Simulation summary

At the HSE level, diffusion of the interstitial H along the Σ5 (310)[001] symmetric tilt grain boundary in diamond-cubic Si (charge 0) (remark: not checked against measurements) shows a segregation energy with respect to the identical defect in bulk silicon (negative = favourable) of -0.51 eV.